Computed values

## ScHfMo₂Ga₂ in Amm2, no. 38, uniaxially strained by -3% along [010]
DFT-PBEsol results
atomic volume: 16.9 Å³/atom

## CaMoS₂Cl in I-4m2, no. 119, uniaxially strained by +1.5% along [100]
PET-OMAD-S (machine-learned potential) results
ΔE vs. the undeformed cell: 0.984 meV/atom
σ (uniaxial, tension positive): 0.937 GPa